crystal  space group  method  bulk elastic modulus [GPa]
NiBe₆  R3̄, no. 148  DFT-r2SCAN  142